DFT results

Q: What does PBEsol on HSE06 geometries give for the point defect Cr_B in BN (space group F4̄3m, cubic) (charge -1, spin 2, about Cs symmetry, nucleus: B with 4 N at 1.51 to 1.58 Å, 2.61 Å from the atom with the most spin, mean of 2 alike)?
A: The isotropic ¹¹B hyperfine coupling constant is 4.41 MHz, the dipolar hyperfine coupling T of ¹¹B (A∥ = a_iso + 2T) is 1.08 MHz, the C_Q(¹¹B) is -0.38 MHz and the Voronoi spin population of the atom is 0.027 electrons.